Calculated properties

Mg2Y2Cu (100) surface (Ibam), 6.4 Å thick layer by PBEsol -> density of states within about 0.2 eV of the Fermi level 0.863 states/eV per atom
Ti2Al3 (I4/mmm) by TASK -> density of states within about 0.2 eV of the Fermi level 0.726 states/eV per atom
Zr2Co2Au (P4/mbm), (100) surface, 10.3 Å film by HSE03 -> density of states within about 0.2 eV of the Fermi level 0.881 states/eV per atom
UNi2As2 (P4/nmm), (100) surface, 4.1 Å film by PBEsol+SOC (remark: doubtful) -> density of states within about 0.2 eV of the Fermi level 1.647 states/eV per atom, largest spin moment on one atom 1.110 μB, largest orbital moment on one atom, in size 1.253 μB
Co2PdAl3 (110) surface (P4/mmm), 4.0 Å thick layer by HSE06 -> density of states within about 0.2 eV of the Fermi level 0.231 states/eV per atom, spin polarisation near the Fermi level 5.57 %, largest spin moment on one atom 1.787 μB
Fe2CoPd3 (P4/mmm), (110) surface, 3.7 Å film by PBEsol -> density of states within about 0.2 eV of the Fermi level 1.036 states/eV per atom, spin polarisation near the Fermi level -68.65 %, largest spin moment on one atom 3.114 μB
WRh2 (001) surface (I41/amd), 11.5 Å thick layer by r²SCAN -> density of states within about 0.2 eV of the Fermi level 0.831 states/eV per atom
Hf4TiN4 (001) surface (I4/m), 6.8 Å thick layer by PBEsol -> density of states within about 0.2 eV of the Fermi level 0.422 states/eV per atom
Au4InSn2 (Pbam), (010) surface, 5.2 Å film by LDA (remark: doubtful) -> density of states within about 0.2 eV of the Fermi level 0.400 states/eV per atom
gallium (Ga), (010)-oriented film, ≈12 Å thick, Ga → In substitution at the outermost Ga sites by r²SCAN (remark: doubtful) -> density of states within about 0.2 eV of the Fermi level 0.368 states/eV per atom
hafnium diantimonide (HfSb2) (I4/mcm), (101) face, 6.8 Å thick layer by r²SCAN -> density of states within about 0.2 eV of the Fermi level 0.548 states/eV per atom
Ba3Au (11-20) surface (R-3m), 13.8 Å thick layer by PBEsol -> density of states within about 0.2 eV of the Fermi level 1.238 states/eV per atom
LaYInGa (110) surface (P4mm), 5.2 Å thick layer by HSE06 -> density of states within about 0.2 eV of the Fermi level 0.631 states/eV per atom
gamma-SrRh2As2 by MGGAC -> density of states within about 0.2 eV of the Fermi level 0.707 states/eV per atom
ordered TiIn0.5Al0.5 (110) surface (P4/mmm), 8.1 Å thick layer by r²SCAN -> density of states within about 0.2 eV of the Fermi level 0.965 states/eV per atom
RbO2F2 (C2/m) by PBEsol -> density of states within about 0.2 eV of the Fermi level 0.860 states/eV per atom
Mg2RuGa (P63/mmc) by r2SCAN-L -> density of states within about 0.2 eV of the Fermi level 0.528 states/eV per atom
SrPd4Bi2, (001)-oriented film, around 11 Å in thickness, indices relative to the ordered structure's axes by HSE03 -> density of states within about 0.2 eV of the Fermi level 0.494 states/eV per atom
Ti4SiBi2 (I4/mcm), (101) surface, 6.6 Å film by r²SCAN -> density of states within about 0.2 eV of the Fermi level 0.999 states/eV per atom
BaPtGa2 (R-3m) by r2SCAN+SOC -> density of states within about 0.2 eV of the Fermi level 0.736 states/eV per atom, mean Fermi velocity 4.533 10⁵ m/s
Pd2Ag5 (001) surface (C2/c), 11.0 Å thick layer by r2SCAN+SOC (remark: doubtful) -> density of states within about 0.2 eV of the Fermi level 0.291 states/eV per atom
Ta2Fe3Co (P63/mmc), (10-10) surface, 12.2 Å film by PBEsol -> density of states within about 0.2 eV of the Fermi level 1.280 states/eV per atom, spin polarisation near the Fermi level -2.80 %, largest spin moment on one atom 1.970 μB
Ag5Cu4 (Fmm2), (010) surface, 17.6 Å film by PBEsol -> density of states within about 0.2 eV of the Fermi level 0.267 states/eV per atom
TaPt4 (I4/m), (110) surface, 13.3 Å film by PBEsol -> density of states within about 0.2 eV of the Fermi level 0.987 states/eV per atom
CaBi (P4/mmm) by HSE06 -> density of states within about 0.2 eV of the Fermi level 0.307 states/eV per atom, mean Fermi velocity 12.82 10⁵ m/s
Ta4FeZn (P4/mcc), (101) surface, 3.9 Å film by HSE12 -> density of states within about 0.2 eV of the Fermi level 0.597 states/eV per atom
ruthenium monoboride (RuB) (P63/mmc), (10-10) face, 12.3 Å thick layer by r²SCAN -> density of states within about 0.2 eV of the Fermi level 0.374 states/eV per atom
Ni2AuAgSn4 (C2/m) by PBEsol -> density of states within about 0.2 eV of the Fermi level 0.443 states/eV per atom, shear modulus (Hill average) 39.72 GPa, Young's modulus (Hill average) 105.9 GPa, Poisson's ratio (Hill average) 0.333, longitudinal speed of sound in a polycrystal 4.052 km/s, transverse speed of sound in a polycrystal 2.027 km/s
SrMgZnGa2 (I-4m2) by LDA -> density of states within about 0.2 eV of the Fermi level 0.405 states/eV per atom
Pt2Pd3Zn2 (C2/m) by mBEEF -> density of states within about 0.2 eV of the Fermi level 0.621 states/eV per atom
Ni6In2C (Fm-3m), (111) surface, 8.6 Å film by LDA -> density of states within about 0.2 eV of the Fermi level 0.575 states/eV per atom
Ti5NbCo6 (001) surface (Immm), 11.7 Å thick layer by r2SCAN+rVV10 -> density of states within about 0.2 eV of the Fermi level 1.148 states/eV per atom